First-principles data

| crystal | space group | system | functional | volume [Å³/atom] |
|---|---|---|---|---|
| Ir6Zn3AlGa2 intermetallic | Immm, #71 | - | r²SCAN | 14 |
| B7NP6 | I-4m2, #119 | -1.2% uniaxial deformation along [001] | HSE06 | 11 |